DFT results

DFT-r2SCAN run on Al₆P₂AsSb₃ [P3m1, no. 156], biaxial ε∥ = +3%, (11-20) plane finished: energy difference ΔE with respect to the unstrained lattice = 19.70 meV atom⁻¹, mean in-plane stress (negative in compression) = 4.049 GPa
r²SCAN+SOC run on ordered In₀.₂₅Al₀.₇₅P₀.₅Sb₀.₅ [Cm, no. 8], (001)-plane biaxial strain: +2%, cell clamped out of plane finished: energy difference ΔE with respect to the unstrained lattice = 9.580 meV atom⁻¹, mean in-plane stress (negative in compression) = 2.846 GPa
SevenNet-l3i5 (machine-learned potential) run on fluorite-type PtIn₂, applied [110]–[001] shear of +1.5% finished: energy difference ΔE with respect to the unstrained lattice = 0.286 meV atom⁻¹, stress in shear = 0.268 GPa
DFT-r2SCAN run on ordered Sn₀.₅Si₀.₅O₂ [Cmmm, no. 65], +1% [001] uniaxial strain finished: energy difference ΔE with respect to the unstrained lattice = 1.214 meV atom⁻¹, σ (uniaxial, tension positive) = 3.899 GPa
PET-OMat-S (machine-learned potential) run on ZnO [F-43m], +3.38% shear strain between [001] and [110] finished: energy difference ΔE with respect to the unstrained lattice = 2.882 meV atom⁻¹, stress in shear = 2.195 GPa
MACE-MPA-0 (machine-learned potential) run on Na₂H₂ClF₃ [Pm, no. 6], biaxial ε∥ = +1.5%, (001) plane finished: energy difference ΔE with respect to the unstrained lattice = 0.815 meV atom⁻¹, mean in-plane stress (negative in compression) = 0.554 GPa
DFT-PBEsol run on Cd2SSe [R3m], -3% biaxial strain in the (0001) plane finished: energy difference ΔE with respect to the unstrained lattice = 13.98 meV atom⁻¹, mean in-plane stress (negative in compression) = -2.816 GPa
PET-MAD-S 1.6 (machine-learned potential) run on Ag [Fm-3m], +3% biaxial strain in the (111) plane, other dimensions held finished: energy difference ΔE with respect to the unstrained lattice = 17.23 meV atom⁻¹, mean in-plane stress (negative in compression) = 4.799 GPa
DFT-r2SCAN run on SrMg₂N₂ [P-3m1, no. 164], -1.5% [1-100] uniaxial strain finished: energy difference ΔE with respect to the unstrained lattice = 1.904 meV atom⁻¹, σ (uniaxial, tension positive) = -2.722 GPa
DFT-PBEsol run on TiSi₂C₃ [P3m1, no. 156], -3% [0001] uniaxial strain finished: energy difference ΔE with respect to the unstrained lattice = 12.59 meV atom⁻¹, σ (uniaxial, tension positive) = -11.83 GPa
PET-OMAD-S (machine-learned potential) run on RuSn₂ [I4/mcm, no. 140], (110)-plane biaxial strain: +2%, cell clamped out of plane finished: energy difference ΔE with respect to the unstrained lattice = 12.80 meV atom⁻¹, mean in-plane stress (negative in compression) = 5.123 GPa
DFT-PBEsol run on LiSr2AgO4 [P4/mmm], -1.5% uniaxial strain along [001] finished: energy difference ΔE with respect to the unstrained lattice = 1.717 meV atom⁻¹, σ (uniaxial, tension positive) = -2.435 GPa
DFT (LDA) run on InVO4 [Cmcm], +1.6% uniaxial strain along [100] finished: energy difference ΔE with respect to the unstrained lattice = 1.498 meV atom⁻¹, σ (uniaxial, tension positive) = 2.285 GPa
MACE-MPA-0 (machine-learned potential) run on AgSeO₃ [P2₁/m, no. 11], (001)-plane biaxial strain: +4.5%, cell clamped out of plane finished: energy difference ΔE with respect to the unstrained lattice = 18.25 meV atom⁻¹, mean in-plane stress (negative in compression) = 3.965 GPa
BEEF-vdW run on CuAu-ordered CuInS₂ [P-4m2, no. 115], biaxial ε∥ = +2%, (100) plane finished: energy difference ΔE with respect to the unstrained lattice = 5.726 meV atom⁻¹, mean in-plane stress (negative in compression) = 2.116 GPa
MACE-MPA-0 (machine-learned potential) run on MgAg2SnTe4 [I-4], +2.4% uniaxial strain along [100] finished: energy difference ΔE with respect to the unstrained lattice = 1.052 meV atom⁻¹, σ (uniaxial, tension positive) = 0.418 GPa
DFT-PBEsol run on LaAuSe₂ [C2/m, no. 12], biaxial ε∥ = -2%, (001) plane finished: energy difference ΔE with respect to the unstrained lattice = 3.572 meV atom⁻¹, mean in-plane stress (negative in compression) = -1.002 GPa
SCC-DFTB (tight binding) run on bct Si [I4/mmm, no. 139], +1.5% [001] uniaxial strain finished: energy difference ΔE with respect to the unstrained lattice = 2.274 meV atom⁻¹, σ (uniaxial, tension positive) = 2.240 GPa
MACE-MPA-0 (machine-learned potential) run on CaFe₂Al₃ [P4/mmm, no. 123], applied [110]–[001] shear of +1.12% finished: energy difference ΔE with respect to the unstrained lattice = 0.446 meV atom⁻¹, stress in shear = 0.815 GPa
PET-OMat-S (machine-learned potential) run on FeCo2Ga [Fm-3m], +2.4% biaxial strain in the (001) plane, other dimensions held finished: energy difference ΔE with respect to the unstrained lattice = 16.42 meV atom⁻¹, mean in-plane stress (negative in compression) = 8.833 GPa
DFT-PBEsol run on InGa2BP4 [R3m], +1% biaxial strain in the (0001) plane, other dimensions held finished: energy difference ΔE with respect to the unstrained lattice = 2.324 meV atom⁻¹, mean in-plane stress (negative in compression) = 1.905 GPa
DFT (LDA) run on rhombohedral WS₂, +1.2% [1-100] uniaxial strain finished: energy difference ΔE with respect to the unstrained lattice = 1.833 meV atom⁻¹, σ (uniaxial, tension positive) = 2.882 GPa
MACE-MPA-0 (machine-learned potential) run on In₄NAs₃ [Amm2, no. 38], (001)-plane biaxial strain: -2.25%, cell clamped out of plane finished: energy difference ΔE with respect to the unstrained lattice = 10.59 meV atom⁻¹, mean in-plane stress (negative in compression) = -3.114 GPa
DFT-PBEsol run on Ba₄O₃ [P-43m, no. 215], biaxial ε∥ = +1.2%, (111) plane finished: energy difference ΔE with respect to the unstrained lattice = 1.416 meV atom⁻¹, mean in-plane stress (negative in compression) = 0.607 GPa